Compound  Space group  System  Method  Result
LiTaO2  P63/mmc  -  r²SCAN + SOC  undoped a-axis Seebeck coefficient at 900 K 517 μV/K
In1.25Sc0.75O3  Ia-3, cubic  randomly mixed alloy  HSE06 hybrid DFT  calculated min. direct gap 3.80 eV; calculated band-gap bowing -0.09 eV
Fr2MnCl6  Fm-3m, cubic  -  r²SCAN + SOC  MAE/V 0.0041 MJ/m³; magnetocrystalline anisotropy (MCA) 0.0070 meV per magnetic atom
AgYTe2(100) [P-421m] covered by Cu3TaSe4(110) [P-43m]  -  -  r²SCAN+rVV10  work of separation W_sep 0.41 J/m²
Mn7F16  R-3, rhombohedral  -  r²SCAN+U shifted to the HSE06 gap  optical absorption coefficient for vertical transitions at a wavelength of 589 nm 58 per μm
Ba2Mn(PO4)2  P21/c, monoclinic  at 300 K  r²SCAN+U  heat-carrier mean free path (median) 7.7 nm; median τ of heat-carrying phonons 4.1 ps
FeOTe  Cmmm, orthorhombic  -  r2SCAN meta-GGA  Weiss constant θ -479 K
SrAs2O6  P-31m, trigonal  As vacancy defect (Vac_As)  r²SCAN with HSE06 band edges  unpaired-spin count for q = +1 2